First-principles data

Be12Mn (space group I4/mmm), using the Be12Ti cell parameters
functional: GGA-PBE
average nearest-neighbour interatomic distance: 2.179 Å
Mn-site bond length averaged over the 20 nearest neighbours: 2.668 Å

TaPtAs2Br2 (space group Pm), uniaxial ε_[010] = +1%, ε_⊥ = 0
functional: PBE+D3(BJ)
average nearest-neighbour interatomic distance: 2.581 Å
minimum distance from Ta to its nearest neighbors: 2.610 Å
maximum first-shell bond length around tantalum: 2.875 Å

Ga4N3As (space group Pmm2), +0.75% [010]/[100] shear strain
functional: GGA-PBE
average nearest-neighbour interatomic distance: 2.052 Å
minimum distance from N to its nearest neighbors: 1.977 Å
maximum first-shell bond length around nitrogen: 2.055 Å

TiO2(B) (space group C2/m), uniaxial ε_[001] = +3.6%, ε_⊥ = 0
functional: GGA-PBE
average nearest-neighbour interatomic distance: 1.871 Å
minimum distance from Ti to its nearest neighbors: 1.788 Å
maximum first-shell bond length around titanium: 2.260 Å

NiCuAl2 (space group P4/mmm), uniaxial ε_[001] = +3%, ε_⊥ = 0
functional: GGA-PBEsol
average nearest-neighbour interatomic distance: 2.519 Å
minimum distance from Cu to its nearest neighbors: 2.588 Å
maximum first-shell bond length around copper: 3.032 Å

HfZrSe2Te2 (space group P2/m), using the HfPtSe2Te2 cell parameters
functional: rev-vdW-DF2
average nearest-neighbour interatomic distance: 2.714 Å
Zr-site bond length averaged over the 6 nearest neighbours: 2.738 Å

ordered W0.2Mo0.8 (space group Fmmm), +1.8% [001]/[010] shear strain
functional: GGA-PBEsol
average nearest-neighbour interatomic distance: 2.712 Å
minimum distance from W to its nearest neighbors: 2.718 Å
maximum first-shell bond length around tungsten: 2.723 Å

PtSe2, nanosheet
functional: r²SCAN
average nearest-neighbour interatomic distance: 2.511 Å
z_max − z_min of the atomic positions: 2.640 Å
lattice parameter a: 3.700 Å
Pt-site bond length averaged over the 6 nearest neighbours: 2.511 Å